Compound	Space group	Theory	Incompressibility [GPa]
Ag₂BeGeS₄	#121	PET-MAD-S 1.6 (machine-learned potential)	66